First-principles data

Task: estimate the DFT (r2SCAN) result for Fe3Co3Pt2Ni2(1 1 0) [P4mm, no. 99] (7.9 Å thick).
Answer: net spin moment 1.68 Bohr magnetons per atom

Task: estimate the DFT (PBEsol) result for In substituting for Sn (next to 2 Si and 2 Sn) in Sn4Ge3Si9 [Pm] (1 in 8).
Answer: energy of substitution 0.39 eV

Task: estimate the DFT (r2SCAN) result for Sb_Se (site 2 of 3) in a sheet of CuNb2Se6 (substituted fraction x = 1/18) (remark: doubtful).
Answer: work function 5.29 eV

Q: What does hybrid DFT (HSE06) give for neutral Ga_i in Ga3NP2 [I-4m2, no. 119] (cell size N_atoms = 30)?
A: The theoretical E_LUMO − E_HOMO is 0.529 eV, the total spin moment m_s of the cell is 1 μ_B and the largest atomic spin magnetic moment is 0.140 μ_B.

Task: estimate the optB88-vdW result for a (10-10) film of MgSc2B6 (about 14 Å thick ({11-20} on the underlying hexagonal axes), with Y for the outermost Sc).
Answer: density of electronic states g(E) within roughly 0.2 eV on either side of the Fermi level 0.227 states/eV per atom

Q: What does DFT (r2SCAN) give for Mn_Co (site 2 of 4) in Co4Si5 [P21/m, no. 11] (substituted fraction x = 1/16)?
A: The density of electronic states g(E) within roughly 0.4 eV on either side of the Fermi level is 0.357 states/eV per atom, the spin polarization around the Fermi energy is -8.95 %, the total spin moment m_s of the cell is 1.26 μ_B and the largest atomic spin magnetic moment is 1.565 μ_B.

Task: estimate the TM result for neutral Va_N (site 1 of 2) in Ga6N2P3As [P3m1, no. 156] (36-atom cell, chemical potentials of the pure elements) (remark: doubtful: it includes the strain energy of another functional's geometry).
Answer: ΔE_f 1.25 eV

Q: What does DFT (r2SCAN) give for Pd2P(1 1 1) [Fm-3m, no. 225] (9.8 Å thick)?
A: The work function is 4.34 eV.

Q: What does PBEsol+DMFT give for As_N (site 4 of 6) in NbW6CN6 [P3m1, no. 156] (dopant: As, 16.7%)?
A: The largest paramagnetic-state d-shell local moment at long times is 0.034 μ_B and the maximum equal-time d-shell moment is 1.581 μ_B.

Q: What does DFT (r2SCAN) give for B20 NiSi [P213]?
A: The length of lattice vector a is 4.464 Å.

Task: estimate the MACE-MPA-0 (machine-learned potential) result for Mg2HgSe3(0 1 0) [Cc, no. 9] (6.4 Å thick).
Answer: specific surface energy 0.30 J/m^2

Task: estimate the PBEsol+D3(BJ) result for Bi substituting for Se in Hg3Se2Cl2 [I213] (1 in 8) (remark: doubtful: it includes the strain energy of another functional's geometry).
Answer: energy of substitution 1.86 eV

Task: estimate the vdW-DF-C09 result for Hf3ZrTaS6Se4 [Cm, no. 8] (remark: doubtful: it includes the strain energy of another functional's geometry).
Answer: excess enthalpy over a mechanical mixture of Cm Hf3Zr2S6Se4 and Cm Hf3Ta2S6Se4 5.431 meV/atom

Task: estimate the r2SCAN-L result for Cd_In in Ti2InN MAX phase (substituted fraction x = 1/8) (remark: doubtful: it includes the strain energy of another functional's geometry).
Answer: energy of substitution 0.20 eV

Task: estimate the DFT (r2SCAN) result for TiAuZnAl [P2/m].
Answer: θ_D from elastic constants 359.7 K

Task: estimate the DFT (r2SCAN) result for neutral Va_Tl in OsTlCl6 [R-3m, no. 166] (cell size N_atoms = 32) (remark: doubtful).
Answer: total spin moment m_s of the cell 0.001 μ_B and largest atomic spin magnetic moment 1.644 μ_B

Q: What does hybrid DFT (HSE06) give for Ti3Fe5RuSi2Ge [Cm, no. 8]?
A: The θ_D from elastic constants is 691.3 K.

Task: estimate the DFT (PBEsol) result for MoWCo4Ni2 [Cmmm, no. 65].
Answer: polycrystalline P-wave velocity 6.321 km s⁻¹, polycrystalline shear wave velocity 3.375 km s⁻¹ and θ_D from elastic constants 500.4 K

Task: estimate the PET-MAD-S 1.6 (machine-learned potential) result for the (10-10) surface of Hf4In2BN [P-3m1] (5.8 Å film).
Answer: specific surface energy 2.11 J/m^2

Task: estimate the DFT (PBEsol) result for LiCd2GaSe2S2 [Fmm2, no. 42].
Answer: polycrystalline P-wave velocity 3.962 km s⁻¹, polycrystalline shear wave velocity 1.957 km s⁻¹ and θ_D from elastic constants 226.9 K

Task: estimate the DFT (PBEsol) result for the (100) surface of YRh2As2 [P4/nmm] (8.3 Å film).
Answer: specific surface energy 1.21 J/m^2

Task: estimate the DFT (PBEsol) result for I_Se (next to 3 Mg and 1 Zn) in MgZn5S4Se2 [P3m1, no. 156] (substituted fraction x = 1/6).
Answer: theoretical largest energy gap near the Fermi level 1.248 eV and theoretical E_LUMO − E_HOMO 0.000 eV

Task: estimate the hybrid DFT (HSE06) result for Zn2SnSiN4 [Pmn21].
Answer: theoretical largest energy gap near the Fermi level 2.579 eV and theoretical E_LUMO − E_HOMO 2.579 eV

Task: estimate the DFT (PBEsol) result for vanadium substituting for niobium (next to 4 C and 1 N) in Zr2Nb2CN [P4mm, no. 99] (substituted fraction x = 1/8).
Answer: density of electronic states g(E) within roughly 0.4 eV on either side of the Fermi level 0.771 states/eV per atom